| formula | space group | method | remark | energy of mixing from Hf3TaS2Se6 and Hf3TaS2Te6 in the P2/m structure [meV/atom] |
|---|---|---|---|---|
| Hf3TaS2Te3Se3 | Pm | OFR2 | doubtful: it includes the strain energy of another functional's geometry | 9.384 |